DFT results

1. transition state 3 along the aqueous-phase Br2 oxidation pathway of the Al-As bond in cluster Al(OH)2(H2O)-AsH2, representing AlAs, 3 further explicit waters, etchant at 1 mol/L, multistep oxidation; at this point: Al-As breaks: B3LYP-D4/C-PCM Al-As bond distance (bond to the leaving group) 2.860 angstrom, abs(ν_imag) 48 cm⁻¹